DFT results

| Formula | Symmetry | Theory | Remark | Enthalpy of mixing ΔH$_{mix}$ from the P4/mmm end members Sr$_2$TiNbO$_6$ and Sr$_2$TiTaO$_6$ [meV atom⁻¹] |
|---|---|---|---|---|
| Nb1 O12 Sr4 Ta1 Ti2 | #139 | PBEsol | doubtful: the cell and its end members may not have kept one structure | -0.777 |